Simulation summary

ωB97M-V//ωB97X-D3(BJ) run on gaseous SiMe2(SiMe3), name: dimethyl(trimethylsilyl)silicon finished: Si 3p share of the orbital emptied by vertical ionization = 76 %, H 1s share of the orbital emptied by vertical ionization = 8 %, Si 3s share of the orbital emptied by vertical ionization = 7 %, C 2p share of the orbital emptied by vertical ionization = 6 %, root-mean-square radius of the orbital emptied by vertical ionization = 1.9 Å
ωB97M-V//ωB97X-D3(BJ) run on gaseous SiCl2(OiPr), name: dichloro(isopropoxo)silicon finished: Si 3p share of the orbital emptied by vertical ionization = 30 %, Si 3s share of the orbital emptied by vertical ionization = 26 %, Cl 3p share of the orbital emptied by vertical ionization = 25 %, O 2p share of the orbital emptied by vertical ionization = 11 %, share of the orbital emptied by vertical ionization that lies outside the free atoms' occupied shells = 6 %, root-mean-square radius of the orbital emptied by vertical ionization = 1.8 Å
ωB97M-V//ωB97X-D3(BJ) run on gaseous SiMe(OH), name: hydroxo(methyl)silicon finished: Si 3p share of the orbital emptied by vertical ionization = 38 %, Si 3s share of the orbital emptied by vertical ionization = 28 %, C 2p share of the orbital emptied by vertical ionization = 14 %, O 2p share of the orbital emptied by vertical ionization = 9 %, share of the orbital emptied by vertical ionization that lies outside the free atoms' occupied shells = 4 %, root-mean-square radius of the orbital emptied by vertical ionization = 1.7 Å
ωB97M-V//ωB97X-D3(BJ) run on gaseous Si(SiCl3)Cl2, name: dichloro(trichlorosilyl)silicon finished: Si 3p share of the orbital emptied by vertical ionization = 49 %, Cl 3p share of the orbital emptied by vertical ionization = 30 %, Si 3s share of the orbital emptied by vertical ionization = 15 %, share of the orbital emptied by vertical ionization that lies outside the free atoms' occupied shells = 6 %, root-mean-square radius of the orbital emptied by vertical ionization = 2.0 Å
ωB97M-V//ωB97X-D3(BJ) run on gaseous Si(SiMe3)F2, name: difluoro(trimethylsilyl)silicon finished: Si 3p share of the orbital emptied by vertical ionization = 62 %, Si 3s share of the orbital emptied by vertical ionization = 12 %, F 2p share of the orbital emptied by vertical ionization = 10 %, C 2p share of the orbital emptied by vertical ionization = 6 %, share of the orbital emptied by vertical ionization that lies outside the free atoms' occupied shells = 7 %, root-mean-square radius of the orbital emptied by vertical ionization = 1.9 Å
ωB97M-V//ωB97X-D3(BJ) run on gaseous SiBr2I, name: dibromoiodosilyl radical finished: Si 3p share of the orbital emptied by vertical ionization = 30 %, Br 4p share of the orbital emptied by vertical ionization = 27 %, Si 3s share of the orbital emptied by vertical ionization = 21 %, I 5p share of the orbital emptied by vertical ionization = 19 %, root-mean-square radius of the orbital emptied by vertical ionization = 2.2 Å
ωB97M-V//ωB97X-D3(BJ) run on gaseous SiH(vinyl), name: hydrido(vinyl)silicon finished: Si 3p share of the orbital emptied by vertical ionization = 54 %, Si 3s share of the orbital emptied by vertical ionization = 25 %, H 1s share of the orbital emptied by vertical ionization = 11 %, C 2p share of the orbital emptied by vertical ionization = 6 %, root-mean-square radius of the orbital emptied by vertical ionization = 1.6 Å
ωB97M-V//ωB97X-D3(BJ) run on gaseous Zn(SiH3)2, name: bis(silyl)zinc finished: Si 3p share of the orbital emptied by vertical ionization = 72 %, Si 3s share of the orbital emptied by vertical ionization = 10 %, H 1s share of the orbital emptied by vertical ionization = 8 %, share of the orbital emptied by vertical ionization that lies outside the free atoms' occupied shells = 10 %, root-mean-square radius of the orbital emptied by vertical ionization = 2.4 Å
ωB97M-V//ωB97X-D3(BJ) run on gaseous SiH2Me, name: dihydrido(methyl)silicon finished: Si 3p share of the orbital emptied by vertical ionization = 76 %, Si 3s share of the orbital emptied by vertical ionization = 10 %, H 1s share of the orbital emptied by vertical ionization = 8 %, root-mean-square radius of the orbital emptied by vertical ionization = 1.6 Å
ωB97M-V//ωB97X-D3(BJ) run on gaseous Co(SiH3)(CO)2, name: dicarbonyl(silyl)cobalt (remark: a ground state's spin is unsure; spin-contaminated) finished: Si 3p share of the orbital emptied by vertical ionization = 45 %, Co 4s share of the orbital emptied by vertical ionization = 11 %, Co 3d share of the orbital emptied by vertical ionization = 8 %, C 2p share of the orbital emptied by vertical ionization = 7 %, H 1s share of the orbital emptied by vertical ionization = 6 %, C 2s share of the orbital emptied by vertical ionization = 6 %
ωB97M-V//ωB97X-D3(BJ) run on gaseous SiMe2(NHMe), name: dimethyl(methylamido)silicon finished: Si 3p share of the orbital emptied by vertical ionization = 49 %, N 2p share of the orbital emptied by vertical ionization = 16 %, Si 3s share of the orbital emptied by vertical ionization = 14 %, H 1s share of the orbital emptied by vertical ionization = 8 %, C 2p share of the orbital emptied by vertical ionization = 6 %, share of the orbital emptied by vertical ionization that lies outside the free atoms' occupied shells = 5 %
ωB97M-V//ωB97X-D3(BJ) run on gaseous Si(nBu)Cl2, name: butyldichlorosilicon finished: Si 3p share of the orbital emptied by vertical ionization = 42 %, Cl 3p share of the orbital emptied by vertical ionization = 22 %, Si 3s share of the orbital emptied by vertical ionization = 18 %, C 2p share of the orbital emptied by vertical ionization = 9 %, H 1s share of the orbital emptied by vertical ionization = 4 %, share of the orbital emptied by vertical ionization that lies outside the free atoms' occupied shells = 5 %
ωB97M-V//ωB97X-D3(BJ) run on gaseous n-Si4H10, name: tetrasilane finished: Si 3p share of the orbital emptied by vertical ionization = 83 %, H 1s share of the orbital emptied by vertical ionization = 10 %, share of the orbital emptied by vertical ionization that lies outside the free atoms' occupied shells = 5 %, root-mean-square radius of the orbital emptied by vertical ionization = 2.2 Å
ωB97M-V//ωB97X-D3(BJ) run on gaseous SiHFCl, name: chlorofluorosilyl radical finished: Si 3p share of the orbital emptied by vertical ionization = 45 %, Si 3s share of the orbital emptied by vertical ionization = 20 %, Cl 3p share of the orbital emptied by vertical ionization = 14 %, H 1s share of the orbital emptied by vertical ionization = 8 %, F 2p share of the orbital emptied by vertical ionization = 6 %, share of the orbital emptied by vertical ionization that lies outside the free atoms' occupied shells = 5 %
ωB97M-V//ωB97X-D3(BJ) run on gaseous AlH2(SiMe3), name: dihydrido(trimethylsilyl)aluminium finished: Si 3p share of the orbital emptied by vertical ionization = 33 %, Al 3p share of the orbital emptied by vertical ionization = 24 %, H 1s share of the orbital emptied by vertical ionization = 21 %, C 2p share of the orbital emptied by vertical ionization = 12 %, share of the orbital emptied by vertical ionization that lies outside the free atoms' occupied shells = 5 %, root-mean-square radius of the orbital emptied by vertical ionization = 2.1 Å
ωB97M-V//ωB97X-D3(BJ) run on gaseous Si(NH3), name: amminesilicon finished: Si 3p share of the orbital emptied by vertical ionization = 98 %, root-mean-square radius of the orbital emptied by vertical ionization = 1.7 Å